First-principles data

formula  system  functional  remark  core-level Mo 3d5/2 binding energy (from the Fermi level, calibrated to one measured line) [eV]  core-level Mo 3d5/2 binding-energy shift (relative to the substrate's own line) [eV]
uncovered (110) face of molybdenum  surface Mo atom (bonded to 10 Mo, and to Al of the adsorbate; 0.1 Å above the adsorbate-free surface's top heavy atom; one of 2 alike) beside intact adsorbed AlMe2Cl, surface coverage 0.89 nm⁻²  PBEsol ΔSCF on r2SCAN+rVV10 geometries  its lab check passed, but had no case like this; at best metastable, as a reacted form is lower  227.75  -0.14